Computed values

Within r2SCAN, a F–Zn defect pair ($\mathrm{F_{i}}$–$\mathrm{Zn_{Si}}$) in diamond cubic elemental silicon (Fd$\bar{3}$m) (charge 0, Cs symmetry) is found to have a bond length F-Si (at the defect, 64-site cell, one k-point) of 1.647 Å and a net spin moment of 1 μB.

Within HSE06 at r2SCAN's lattice, a Ga–F defect pair ($\mathrm{Ga_{Si}}$–$\mathrm{F_{C}}$) in 4H-carborundum (4H polytype, charge +2, C1 symmetry) is found to have a bond length F-Si (the shortest at the defect) of 1.857 Å.

A Sn–F defect pair ($\mathrm{Sn_{Si}}$–$\mathrm{F_{O}}$) in alpha-quartz silicon(IV) oxide (charge +1, C1 symmetry) was studied in HSE06 at r2SCAN's lattice, where its bond length F-Si (at the defect) equals 1.584 Å.